{"compound": "Cu2MoTi5(100) slab", "space_group": "I4/mmm", "system": "6.7 Å film", "method": "r2SCAN", "density of states within about 0.2 eV of the Fermi level [states/eV per atom]": 1.349}
{"compound": "CaCo4As2", "system": "(100) film, about 14 Å thick (on the ordered crystal's own axes), with Sb for the outermost As", "method": "PBEsol", "density of states within about 0.2 eV of the Fermi level [states/eV per atom]": 1.059, "spin polarisation near the Fermi level [%]": -12.82, "largest spin moment on one atom [μB]": 1.411}
{"compound": "AlAu(001) slab", "space_group": "P4/nmm", "system": "10.5 Å film", "method": "PBEsol", "remark": "doubtful", "density of states within about 0.2 eV of the Fermi level [states/eV per atom]": 0.273}
{"compound": "InSe", "system": "thin (001)-oriented layer, about 9 Å thick, with Al for the outermost In", "method": "r2SCAN", "density of states within about 0.2 eV of the Fermi level [states/eV per atom]": 0.453}
{"compound": "AlTi4(100) slab", "space_group": "Imma", "system": "8.8 Å film", "method": "r²SCAN+D3(BJ)", "density of states within about 0.2 eV of the Fermi level [states/eV per atom]": 1.524}
{"compound": "BaFe2Si2", "space_group": "I4/mmm", "method": "LDA", "density of states within about 0.2 eV of the Fermi level [states/eV per atom]": 0.760}
{"compound": "BTi(110) slab", "space_group": "Pnma", "system": "8.1 Å film", "method": "r²SCAN+rVV10", "density of states within about 0.2 eV of the Fermi level [states/eV per atom]": 0.539}
{"compound": "Ca2CuFeO3S", "system": "thin (100)-oriented layer, about 8 Å thick, with Mn for the outermost Fe", "method": "optPBE-vdW", "density of states within about 0.2 eV of the Fermi level [states/eV per atom]": 0.253, "spin polarisation near the Fermi level [%]": -30.95, "largest spin moment on one atom [μB]": 3.422}